First-principles data

* KBaSb (F-43m), (110) surface, 8.6 Å film: LAK ionization potential 3.1 eV